Calculated properties

When the Y-Rh compound YRh [P63/mmc, hexagonal] is calculated with optPBE-vdW, the (ρλ)_ab is 19.67 10⁻¹⁶ Ω m² and the ρ × λ parallel to the c axis is 18.67 10⁻¹⁶ Ω m².
When CuGaTe2 [R-3m] is calculated with PBEsol, the (ρλ)_ab is 9.458 10⁻¹⁶ Ω m² and the ρ × λ parallel to the c axis is 9.271 10⁻¹⁶ Ω m².
When BaAl3Si [I4mm] is calculated with PBEsol, the (ρλ)_ab is 15.77 10⁻¹⁶ Ω m², the ρ × λ parallel to the c axis is 27.26 10⁻¹⁶ Ω m², the Voigt-Reuss-Hill Poisson ratio ν_VRH is 0.255, the longitudinal wave velocity of the polycrystalline aggregate is 5.323 km/s, the transverse sound velocity vt of the polycrystalline aggregate is 3.051 km/s and the Debye temperature ΘD from the average sound velocity is 361.0 K.
When PtB3 [P-6m2] is calculated with PBEsol, the (ρλ)_ab is 12.76 10⁻¹⁶ Ω m² and the ρ × λ parallel to the c axis is 5.706 10⁻¹⁶ Ω m².
When PtAu [P63/mmc] is calculated with SG4, the (ρλ)_ab is 7.304 10⁻¹⁶ Ω m² and the ρ × λ parallel to the c axis is 11.75 10⁻¹⁶ Ω m².
When the Ti-Ni-Ag compound Ti2NiAg [P4/mmm, tetragonal] is calculated with r2SCAN, the (ρλ)_ab is 6.157 10⁻¹⁶ Ω m² and the ρ × λ parallel to the c axis is 9.902 10⁻¹⁶ Ω m².
We ran PBEsol on the Pt-Pd compound PtPd [P63/mmc, hexagonal] (on the lattice of PtAu) and found that its (ρλ)_ab is 4.144 10⁻¹⁶ Ω m² and its ρ × λ parallel to the c axis is 8.620 10⁻¹⁶ Ω m².
We ran PBEsol on hafnium niobium carbide (Hf2NbC3) [P-3m1, trigonal] and found that its (ρλ)_ab is 14.16 10⁻¹⁶ Ω m², its ρ × λ parallel to the c axis is 13.19 10⁻¹⁶ Ω m², its Voigt-Reuss-Hill Poisson ratio ν_VRH is 0.199, its longitudinal wave velocity of the polycrystalline aggregate is 6.923 km/s, its transverse sound velocity vt of the polycrystalline aggregate is 4.242 km/s and its Debye temperature ΘD from the average sound velocity is 612.8 K.
When MoAl [P63/mmc] is calculated with r2SCAN, the (ρλ)_ab is 7.135 10⁻¹⁶ Ω m² and the ρ × λ parallel to the c axis is 7.460 10⁻¹⁶ Ω m².
We ran PBEsol on CaVB4 [P6/mmm] and found that its (ρλ)_ab is 10.09 10⁻¹⁶ Ω m², its ρ × λ parallel to the c axis is 19.27 10⁻¹⁶ Ω m², its Voigt-Reuss-Hill Poisson ratio ν_VRH is 0.130, its longitudinal wave velocity of the polycrystalline aggregate is 10.61 km/s, its transverse sound velocity vt of the polycrystalline aggregate is 6.916 km/s and its Debye temperature ΘD from the average sound velocity is 1067 K.
We ran PBEsol on the Mg-Zn-Al compound Mg2Zn3Al [R-3m, rhombohedral] and found that its (ρλ)_ab is 10.67 10⁻¹⁶ Ω m², its ρ × λ parallel to the c axis is 9.137 10⁻¹⁶ Ω m², its Voigt-Reuss-Hill Poisson ratio ν_VRH is 0.350, its longitudinal wave velocity of the polycrystalline aggregate is 4.659 km/s, its transverse sound velocity vt of the polycrystalline aggregate is 2.239 km/s and its Debye temperature ΘD from the average sound velocity is 293.7 K.
We ran r2SCAN on Zr2PdAl3 [R-3m] (remark: doubtful) and found that its (ρλ)_ab is 22.13 10⁻¹⁶ Ω m².
When the Ni-Cu-In compound Ni2CuIn [I4/mmm, tetragonal] is calculated with r2SCAN, the (ρλ)_ab is 13.42 10⁻¹⁶ Ω m² and the ρ × λ parallel to the c axis is 6.636 10⁻¹⁶ Ω m².
When hcp Cd [P63/mmc] (at 1.5 GPa) is calculated with PBEsol, the (ρλ)_ab is 12.44 10⁻¹⁶ Ω m² and the ρ × λ parallel to the c axis is 10.98 10⁻¹⁶ Ω m².
When Zr2ZnGa [P4/mmm] is calculated with r2SCAN, the (ρλ)_ab is 9.250 10⁻¹⁶ Ω m² and the ρ × λ parallel to the c axis is 28.95 10⁻¹⁶ Ω m².
We ran r2SCAN on the Ru-Ir compound Ru3Ir [P-6m2, hexagonal] and found that its (ρλ)_ab is 5.095 10⁻¹⁶ Ω m², its ρ × λ parallel to the c axis is 5.807 10⁻¹⁶ Ω m² and its structural energy difference relative to the P63/mmc form is 25.39 meV atom⁻¹.